With GGA-PBEsol, we obtain for the neutral V_C defect (site 3 of 3) in C3 Hf2 N1 Ti2 (R3m, #160) (32-atom supercell) an average outward relaxation of the first-neighbor shell around the defect of 0.070 Å and a largest atomic shift in the host crystal of 0.082 Å. Calculations on Mg2AlInP2O10 (P21) with GGA-PBE (remark: doubtful: it includes the strain energy of another functional's geometry) yield an alloy formation enthalpy from the P21/c parent compounds MgAlPO5 and MgInPO5 of 13.43 meV atom⁻¹. Calculations on Al1 N6 Sc3 Y2 (C2/m, #12) with PET-OMat-S (machine-learned potential) yield a bulk modulus K of 182 GPa. With HSE, we obtain for a (100)-oriented Ag1 Cu1 In2 S4 surface (I-4, #82) (thickness t = 14.0 Å) an E_vac − E_VBM of 5.67 eV. With GGA-PBEsol, we obtain for a (100)-oriented Al1 Br1 N2 Sn1 surface (I-4m2, #119) (thickness t = 5.5 Å) a WF of 5.23 eV. With GGA-PBEsol, we obtain for Pb substituting for Y in YInGa2N4 (I-4) (1 in 4) a ΔE_sub of 4.69 eV. Calculations on a (11-20)-oriented germanium carbide surface (R-3m, #166) (thickness t = 9.8 Å) with HSEsol yield a calculated energy gap of 0.00 eV. With PET-OMat-S (machine-learned potential), we obtain for K2AgBi (Cmcm) a Voigt–Reuss–Hill shear modulus of 8.53 GPa, an isotropic Young's modulus in the Voigt–Reuss–Hill (VRH) scheme of 21.48 GPa, a polycrystalline Poisson's ratio ν (Hill average) of 0.259, a polycrystalline longitudinal sound velocity of 2.442 km/s, a speed of sound (shear waves, polycrystal) of 1.393 km/s and a Debye temperature from elastic constants of 137.9 K. Calculations on theophrastite (H2NiO2) with rev-vdW-DF2 yield an a of 3.143 Å, a c-axis lattice parameter of 4.445 Å, a volumetric mass density of 4.049 g/cc, a ⟨d_NN⟩ of 1.198 Å and a mean interlayer spacing ⟨d⟩ of 4.445 Å. Experiment gives H2NiO2 (P-3m1) a = 3.116 Å (β, powder, X-ray diffraction) and a density of 3.95 g/cm³ (theophrastite, calculated from X-ray cell). With LDA, we obtain for hcp copper (P63/mmc, #194) an average DOS within approximately ±0.2 eV of the Fermi level of 0.304 states/eV per atom. With vdW-DF-cx, we obtain for a nanosheet of Ge1 Sb2 Zn1 (P-4m2, #115) (3 layers thick) an average DOS within approximately ±0.2 eV of the Fermi level of 0.352 states/eV per atom. With GGA-PBEsol, we obtain for Ta substituting for Hf (site 2 of 2) in Hf3ZrO8 (Pmm2) (1 in 6) (remark: doubtful) a ΔE_sub of 3.77 eV. With LDA, we obtain for a nanosheet of Ba1 Te6 Zr1 (Amm2, #38) (layer count 1) (remark: doubtful) a WF of 4.71 eV. With MACE-MPA-0 (machine-learned potential), we obtain for Cd3 Ga1 Ge1 In1 O8 (Cm, #8) a V/N of 13.4 Å³ per atom. Calculations on the Sn_Zn defect (site 1 of 5) in Mg1 O6 Zn5 (Cm, #8) (site fraction 1/15) with MACE-MPA-0 (machine-learned potential) yield a ΔE_sub of 1.69 eV. Calculations on N4 Ti1 Zr3 (R-3m, #166) with vdW-DF-cx yield an average DOS within approximately ±0.4 eV of the Fermi level of 0.351 states/eV per atom.